| Compound | Case | Functional | Remark | Average of abs(C_Q) for oxygen-17 over the 4 sites where it is bound to 3 Zn [MHz] | Average of abs(C_Q) for oxygen-17 over the 3 sites where it is bound to 4 Zn [MHz] |
|---|---|---|---|---|---|
| amorphous Ga-Zn oxide (Ga:Zn = 1:5) | O atom (of those within 4 Å) whose 1s level changes most at an O vacancy holding one H (charge +1) | LAK on r2SCAN geometries | such values missed their lab check; a learned potential made the glass; some sites include a lasting rearrangement of the glass | 4.11 | 2.58 |